Computed values

With OFR2, we obtain for the (100) surface of TiWNi2Si2 in P21/m (12.1 Å film) (remark: doubtful: it includes the strain energy of another functional's geometry) a surface energy of 2.79 J/m².

With r²SCAN, we obtain for Hf substituting for Ti in TiAu in P4/mmm (1 in 16) a lattice constant a of 2.917 Å, a lattice constant c of 3.964 Å, a mean distance from the doped site to its 12 nearest neighbours of 2.916 Å and a change in volume per atom of 0.882 %.